{"formula": "monoclinic HfO2", "sg": "P21/c", "case": "chromium replacing hafnium, charge 0, spin 1, about C1 symmetry, nucleus: Cr with 6 O at 1.80 to 2.28 Å, part of the defect and with the most spin", "xc": "r2SCAN on HSE06 geometries", "remark": "transition-metal guests' couplings missed their lab check; the orbital term is left out, and may be large; in a test radical the isotropic part was over 25% off the all-electron value", "anisotropic hyperfine constant b of ⁵³Cr (A∥ = a + 2b) [MHz]": -11.6}